We ran r2SCAN on CdAgNaSe₂ [#156] and found that its formation energy from the elements is -0.74 eV atom⁻¹.